Computed values

Task: estimate the DFT-r2SCAN result for Pt3ScO6 (space group Cmmm).
Answer: V/N 12 Å^3/atom

Task: estimate the DFT-r2SCAN result for Sc8As3Te4S (space group R-3m).
Answer: V/N 23 Å^3/atom